unsupported 8-cation-layer (011) slab cleaved from ferroelectric o-Hf0.5Zr0.5O2 (Pca21), P along c, Hf and Zr ordered on alternate planes, F substituted for 2 O per 37 Å² on each face, 2 F per O removed | r2SCAN+rVV10 (remark: not checked against measurements; the bare film is only metastable) | change in ionisation energy from the bare film (from the bulk band edge, mean of both faces): 3.39 eV
a free-standing (011) film of 8 cation layers cut from polar orthorhombic (Pca21) HfO2, polar axis c, with 1 × (O replaced by N on the positive face and H⁺ added on the negative face) per 37 Å² cell | HSE06 on r2SCAN+rVV10 geometries (remark: not checked against measurements; the bare film is only metastable; sensitive to the arrangement of H) | change in ionisation energy from the bare film (from the bulk band edge, mean of both faces): -0.05 eV